Task: estimate the r2SCAN result for Sc2Ni2GeTe (#166) (remark: the magnetic order is undecided).
Answer: maximum magnetic moment on an individual atom 0.10 μ_B, Js 0.02 T, magnitude of the spin polarization at the Fermi level 15 % and E(lowest non-FM order) − E(FM) 1.1 meV per magnetic atom

Task: estimate the PBE result for NaPdZr2F11 (C2/m).
Answer: maximum magnetic moment on an individual atom 1.40 μ_B, Js 0.00 T and E(lowest non-FM order) − E(FM) -7 meV per magnetic atom

Task: estimate the PBE result for Li2FeSbO6 (#146).
Answer: maximum magnetic moment on an individual atom 2.07 μ_B, Js 0.00 T and E(lowest non-FM order) − E(FM) -8 meV per magnetic atom

Task: estimate the r2SCAN result for RaLaMn2O5 (#26).
Answer: maximum magnetic moment on an individual atom 3.62 μ_B, Js 0.00 T and E(lowest non-FM order) − E(FM) -87 meV per magnetic atom

Task: estimate the r2SCAN result for Ba2CrRuO6 (#225).
Answer: maximum magnetic moment on an individual atom 2.24 μ_B, Js 0.00 T and E(lowest non-FM order) − E(FM) -280 meV per magnetic atom

Q: What does r2SCAN give for Li3Sc5Pt4Si4 (P-43m)?
A: The maximum magnetic moment on an individual atom is 0.70 μ_B, the Js is 0.10 T, the magnitude of the spin polarization at the Fermi level is 98 % and the E(lowest non-FM order) − E(FM) is 3 meV per magnetic atom.

Task: estimate the r2SCAN+U result for AgFeO2 (silver ferrite) (#119).
Answer: maximum magnetic moment on an individual atom 3.69 μ_B, Js 0.00 T and E(lowest non-FM order) − E(FM) -274.6 meV per magnetic atom

Task: estimate the r2SCAN result for NaNi2FeO6 (#2).
Answer: maximum magnetic moment on an individual atom 3.82 μ_B, Js 0.00 T and E(lowest non-FM order) − E(FM) -4 meV per magnetic atom

Q: What does r2SCAN+U give for NiMn2WO6 (#146)?
A: The maximum magnetic moment on an individual atom is 4.15 μ_B, the Js is 0.00 T and the E(lowest non-FM order) − E(FM) is -29 meV per magnetic atom.

Q: What does PBE give for Fe7Pt (Im-3m)?
A: The maximum magnetic moment on an individual atom is 2.74 μ_B, the Js is 2.23 T, the magnitude of the spin polarization at the Fermi level is 37 % and the E(lowest non-FM order) − E(FM) is 148 meV per magnetic atom.

Task: estimate the r2SCAN+U result for La2MnFeO6 (#148).
Answer: maximum magnetic moment on an individual atom 3.31 μ_B, Js 0.68 T and E(lowest non-FM order) − E(FM) 29 meV per magnetic atom

Task: estimate the r2SCAN+U result for Pb2Mn3O8 (#12).
Answer: maximum magnetic moment on an individual atom 2.64 μ_B, Js 0.60 T and E(lowest non-FM order) − E(FM) 1 meV per magnetic atom